At the rev-vdW-DF2 level, a neutral Tl vacancy (8-fold site) in Pd3Tl2Se2 (space group R-3m) (28-atom cell) shows an electronic density of states near the Fermi level (within about 0.4 eV) of 0.539 states/eV per atom.

At the LDA level, Si₂GeSb₃Te₉ (space group Cm) shows an electronic density of states near the Fermi level (within about 0.4 eV) of 0.439 states/eV per atom.

At the LDA level, the Sr-Pt-Au compound Sr₄Pt₂Au (space group R3̄m) shows an electronic density of states near the Fermi level (within about 0.4 eV) of 0.529 states/eV per atom.

At the r2SCAN+D3(BJ) level, the Ti-Cu-Al compound Ti₂Cu₃Al (space group P6₃/mmc) shows an electronic density of states near the Fermi level (within about 0.4 eV) of 0.631 states/eV per atom, a degree of spin polarisation around EF of 11.79 % and a maximum atom-resolved spin moment of 1.199 Bohr magnetons.